gaseous Mo(SiBrCl2)Br3 / r2SCAN-D4//ωB97X-D3(BJ) (remark: the singlet is spin-contaminated, so the true gap may be twice this) / singlet energy relative to the triplet 36.0 kJ mol⁻¹
A-lanthana, defect pair of an O interstitial and a Si atom occupying a La lattice site, charge +2, spin 1/2, about Cs symmetry, nucleus: O with 4 La at 2.34 to 2.41 Å and 1 O at 2.58 Å, 2.58 Å from the atom with the most spin / DD-PBE0 on HSE06 geometries / isotropic hyperfine interaction with the oxygen-17 nucleus -5.77 MHz / anisotropic part b of the ¹⁷O hyperfine interaction (A∥ = a_iso + 2b) -5.82 MHz / ¹⁷O quadrupole coupling constant 0.21 MHz / atomic spin population (Voronoi partitioning) 0.032 electrons
dinickel silicide (space group No. 62), Re diffusing by the vacancy mechanism, Ni-site species + V_Ni pair, cell setting with b < a < c / RPBE on r2SCAN geometries (remark: the same calculation in r2SCAN missed its lab check) / Q at fixed vacancy concentration 1.56 eV
zinc-blende aluminium phosphide, Bi atom occupying a P lattice site / r2SCAN / number of singly occupied orbitals in the +1 charge state 1 / number of singly occupied orbitals in the 0 charge state 0.0